Simulation summary

A neutral Zn vacancy in LiRuZn2 [Fm-3m] (32-atom cell, from the pure elements) was studied in LDA (remark: doubtful: it includes the strain energy of another functional's geometry), where its E_form equals 2.5 eV.
Within PET-OMat-S (machine-learned potential), a neutral aluminum antisite on the gallium site in cubic ordered Ga₀.₇₅Al₀.₂₅N [P-43m, #215] (32-atom cell, from the pure elements) is found to have an E_form of -1.9 eV.
Within PET-MAD-S 1.6 (machine-learned potential), a neutral C vacancy (site 2 of 3) in Hf4ZrC5 [R-3m] (30-atom cell, from the pure elements) is found to have an E_form of 1.2 eV.
Within SevenNet-0 (machine-learned potential), a neutral gallium antisite on the arsenic site (site 3 of 6) in monoclinic Ga₂InAs₃ [Pm, #6] (24-atom cell, from the pure elements) is found to have an E_form of 1.1 eV.
Within MACE-MPA-0 (machine-learned potential), a neutral phosphorus antisite on the nitrogen site in orthorhombic AlGaNP [Pmm2, #25] (32-atom cell, from the pure elements) is found to have an E_form of 0.5 eV.
A neutral Cd-on-Zn antisite in Cd2ZnSTe2 [P3m1] (24-atom cell, from the pure elements) was studied in PET-OMat-S+D3(BJ) (machine-learned potential), where its E_form equals 0.1 eV.
A neutral N vacancy in MoN [P63/mmc] (32-atom cell, N-rich) was studied in LDA (remark: doubtful: it includes the strain energy of another functional's geometry), where its E_form equals 2.7 eV.
A neutral platinum vacancy (site 1 of 3) in monoclinic PdPt₃Si₄ [Pm, #6] (32-atom cell, from the pure elements) was studied in r2SCAN (remark: doubtful: it includes the strain energy of another functional's geometry), where its E_form equals 1.7 eV.